PBE gives the (110) surface of BeZnO2 in I-42d (6.1 Å film) a VBM depth below vacuum of 6.24 eV. PBEsol gives the (010) surface of GeSc2SeTe3 in Imm2 (5.7 Å film) a VBM depth below vacuum of 4.43 eV. PBEsol gives the (0001) surface of low quartz (silicon(IV) oxide) (5.5 Å film) a VBM depth below vacuum of 8.31 eV. Measurements on SiO2 (amorphous) find an ionisation energy of 9.4 eV. revPBE predicts that the (110) surface of HfSiO4 in I41/amd (7.0 Å film) has a VBM depth below vacuum of 7.59 eV. PBEsol predicts that a sheet of MgHgBr4 has a VBM depth below vacuum of 7.03 eV. SCAN predicts that a two-dimensional crystal of ordered MoS1.5Se0.5 in No. 6 (4 layers) (remark: doubtful) has a VBM depth below vacuum of 5.96 eV. r2SCAN+D3(BJ) predicts that a two-dimensional crystal of In5GaSe4S2 in No. 8 (2 layers) has a VBM depth below vacuum of 6.02 eV. r2SCAN gives ScInO3(11-20) surface in No. 161 (8.1 Å film) a VBM depth below vacuum of 6.79 eV. PBE gives the (010) surface of In2O3 in Pbcn (8.4 Å film) a VBM depth below vacuum of 6.30 eV. Experimentally, In2O3 (Ia-3) has an ionisation energy of 8.15 eV. HSE06 predicts that a two-dimensional crystal of HfSnS2Se2 in No. 10 (2 layers) has a VBM depth below vacuum of 6.30 eV. PBEsol gives cadmium(II) selenide(11-20) surface in No. 194 (4.1 Å film) a VBM depth below vacuum of 6.06 eV. Experimentally, CdSe (wurtzite, P63mc) has an ionisation energy of 6.62 eV (photothreshold). r2SCAN+D3(BJ) gives 2H delafossite copper indium oxide(11-20) surface (8.3 Å film) a VBM depth below vacuum of 4.56 eV. PBE gives FeNiGeSi(100) surface in No. 4 (4.5 Å film) (remark: doubtful) a VBM depth below vacuum of 4.72 eV. LDA gives a two-dimensional crystal of HgGeBr3Cl3 (remark: doubtful) a VBM depth below vacuum of 7.14 eV. PBE gives MgCdZn2Te4(010) surface in No. 8 (11.2 Å film) a VBM depth below vacuum of 5.35 eV. PBEsol gives PtPdTe4(001) surface in No. 14 (6.6 Å film) a VBM depth below vacuum of 4.85 eV.